First-principles data

We ran r2SCAN on r2SCAN+rVV10 geometries on an N atom (in a molecule with no bond to the surface; bonded to 2 C and W; one of 2 alike) of intact adsorbed W(NtBu)2(NMe2)2 on hydroxylated α-Al2O3(0001) (15.3 bridging OH/nm²) (θ = 0.73 nm⁻²) and found that its initial-state Bader charge of N (no core hole) is -1.25 e, its Bader charge on core-ionised N, counting the hole's positive charge is -1.18 e, its ΔN_Bader of the adsorbate (core-hole state minus ground state, overestimates charge transfer) is 0.06 and its CLS_max − CLS_min for N 1s over like atoms (initial state) is 0.13 eV.
We ran DFT-r2SCAN on cleavage through a sheet of interstitial N in the (100) plane of Cu in Fm-3m (3.92 N per nm² or 1 per 4 primitive cells of the plane, neutral cell, cut between atomic planes 1.79 Å apart, with N in the crystal before cleaving) and found that its q_Bader(N) is -1.20 e, its d_min(N-Cu) is 1.892 Å and its sheet-normal dilatation is 0.32 Å.
We ran r2SCAN on r2SCAN+rVV10 geometries on an N atom (bonded to 2 C and Zr) of intact adsorbed Zr(NMe2)4 on clean (001) face of TiSi2 in the C54 structure (θ = 0.64 nm⁻²) (remark: the thin slab distorts; the surface is metastable, as it has a lower form; a bond of the surface opens) and found that its initial-state Bader charge of N (no core hole) is -1.27 e.
We ran DFT-r2SCAN on an added N atom (bonded to 2 Ti at 1.78 to 1.96 Å and 1 Hf at 2.05 Å; 1.5 Å into the monoclinic HfO2(010) from the electrode's outer plane) at N on O's site (1.5 Å into the monoclinic HfO2(010) from the electrode's outer plane) in a stack of monoclinic HfO2(010) between TiN(001) electrodes with 7.5 more O per nm² (remark: one small model of the interface; includes a wider rearrangement of the stack) and found that its ground-state atoms-in-molecules (AIM) charge on N is -1.43 e and its increase in electron population on the core-hole atom from states within about 1 eV of the Fermi energy is 0.00.